{"formula": "ReTe2", "sg": "Pa-3", "case": "(110) surface plane, t_film = 6.9 Å", "xc": "DFT-PBE", "remark": "doubtful: it includes the strain energy of another functional's geometry", "γ_surf [J/m²]": 0.9}
{"formula": "MgHgZn2O4", "sg": "P3m1", "case": "(11-20) surface plane, t_film = 6.7 Å", "xc": "WC", "remark": "doubtful: it includes the strain energy of another functional's geometry", "γ_surf [J/m²]": 1.0}
{"formula": "RhCo2", "sg": "P-3m1", "case": "(10-10) surface, 11.3 Å film", "xc": "RPBE", "remark": "doubtful: it includes the strain energy of another functional's geometry", "γ_surf [J/m²]": 2.0}
{"formula": "HfZr2S6", "sg": "P-3m1", "case": "(10-10) surface plane, t_film = 8.1 Å", "xc": "DFT-PBEsol", "γ_surf [J/m²]": 0.3}